* reduced-density amorphous InGaZnO4 (ρ = 5.24 g cm⁻³), Zn atom (bonded to 5 O; 3.23 Å from the defect) at an O vacancy holding one H (charge -1; as H on metal; the missing O was bonded to 2 Ga and 2 Zn; nearest metals Ga at 1.8 Å, Zn at 2.5 Å, Ga at 2.9 Å, In at 3.3 Å and Zn at 3.5 Å): r²SCAN (remark: not checked against measurements; a learned potential made the glass; it may ionize in a larger cell; metals trap two of the electrons, and in HSE06 such forms are almost never as stable as charge +1; includes a lasting rearrangement of the glass; without the cell's charged background, about 0.2 eV higher per unit of positive charge; with the core hole its sign may differ) initial-state Zn 1s binding-energy shift (relative to its element's mean in the defect-free film) -0.34 eV, initial-state Zn 1s binding-energy shift (relative to the same atom without the defect) -0.01 eV